orthorhombic O4 Ru1 W1 (1 0 0) surface (space group Cmmm, No. 65), 6.8 Å thick layer by r²SCAN => electronic DOS in a window of about ±0.2 eV centered on the Fermi energy 0.635 states/eV per atom